First-principles data

tavorite-type lithium nickel fluorosulfate; r²SCAN+U; rms displacement along one axis at 0 K (Li): 0.092 Å; rms displacement along one axis at 0 K (Ni): 0.041 Å; rms displacement along one axis at 0 K (S): 0.041 Å; rms displacement along one axis at 0 K (O): 0.061 Å; rms displacement along one axis at 0 K (F): 0.060 Å
Ag6MnGeS8 (F-43m); r2SCAN; mean on site force constant (Ag): 55 N/m; mean on site force constant (Mn): 229 N/m; mean on site force constant (Ge): 223 N/m; mean on site force constant (S): 116 N/m
BiIn2S4 (P4/nnc); HSE06; electronic permittivity: 6.33; refractive index: 2.52; birefringence: 0.018; reflectance below the gap: 0.186; electronic polarisability: 28.9 Å³ per formula unit
YTiSbO₆ (P312, #149); r2SCAN; highest polar longitudinal frequency: 731 cm-1
InGa7N8 (Cm); r2SCAN (remark: signs depend on the cell's orientation); electrons' part of the Pockels coefficient (r11): -0.36 pm/V; electrons' part of the Pockels coefficient (r21): 0.21 pm/V; electrons' part of the Pockels coefficient (r31): 0.22 pm/V; electrons' part of the Pockels coefficient (r62): 0.21 pm/V; electrons' part of the Pockels coefficient (r53): 0.21 pm/V; electrons' part of the Pockels coefficient (r42): 0.20 pm/V
NaLiNb₂O₄ (P3̄m1, #164), for T = 300 K; r2SCAN; lattice thermal conductivity within one 100 nm grain (a): 20 W/(m K); lattice thermal conductivity within one 100 nm grain (b): 20 W/(m K); lattice thermal conductivity within one 100 nm grain (c): 3.0 W/(m K)
RhV₃O₉ (C2/c, #15), holes in the valence band; r²SCAN+SOC (remark: The undoped crystal's own electrons and holes change the coefficient by 10 μV/K or more up to 10¹⁹ per cm³ at 900 K, and the second set's often at heavier doping and lower temperature too. Those values, of which some even have their sign reversed, hang on the gap, and on giving electrons and holes the same relaxation time. r2SCAN usually makes a gap too narrow. HSE06 gives these bands a gap of 2.19 eV); Seebeck coefficient at 600 K (doping 1e+18 per cm³): 737 μV/K; Seebeck coefficient at 600 K (doping 1e+19 per cm³): 548 μV/K; Seebeck coefficient at 600 K (doping 1e+20 per cm³): 349 μV/K; Seebeck coefficient at 600 K (doping 1e+21 per cm³): 146 μV/K
AuTe₂Cl (Cmcm, #63); r²SCAN+rVV10; formation energy: -0.35 eV/atom